Simulation summary

Within PBEsol+D3, MgCl2 (anhydrous magnesium chloride) in P42/mnm (+2% equibiaxial strain in (001), other strain components zero) is found to have an electron effective mass of 0.36 m_e.

NaIO2Br2 in Cmcm was studied in SevenNet-0 (machine-learned potential) (remark: doubtful: it relaxed to a cell whose proportions differ from the given one's by over 8%; without LO-TO splitting), where its highest zone-center phonon equals 889 cm-1.